{"compound": "PdCdCs2F6", "space_group": "#139", "method": "DFT (r2SCAN)", "enthalpy of formation [eV atom⁻¹]": -2.39}
{"compound": "YMo2Fe5Co5", "space_group": "P-1", "method": "DFT (r2SCAN)", "enthalpy of formation [eV atom⁻¹]": 0.01}
{"compound": "Sb3Se4", "space_group": "#166", "method": "r2SCAN+rVV10", "enthalpy of formation [eV atom⁻¹]": -0.17}
{"compound": "SnPt2BaSb", "space_group": "#129", "method": "DFT (r2SCAN)", "enthalpy of formation [eV atom⁻¹]": -0.89}
{"compound": "Ni7Si2Sb", "space_group": "#139", "method": "DFT (r2SCAN)", "enthalpy of formation [eV atom⁻¹]": -0.30}
{"compound": "VY2O5", "space_group": "#19", "method": "r2SCAN+U", "enthalpy of formation [eV atom⁻¹]": -3.42}
{"compound": "Ga2FeTi", "space_group": "#123", "method": "DFT (r2SCAN)", "enthalpy of formation [eV atom⁻¹]": -0.36}
{"compound": "SnLaS", "space_group": "#129", "method": "r2SCAN+rVV10", "enthalpy of formation [eV atom⁻¹]": -1.66}